LiSbBr4 [R-3m], neutral vacant Br site (Va(Br)) (next to 3 Li), cell size N_atoms = 24 by PBEsol+D3(BJ) (remark: doubtful: the moment doesn't fit the electron count, so bands are partly filled on this k-mesh) → net spin magnetisation per cell 0.552 μ_B, highest spin moment of any atom 0.060 μ_B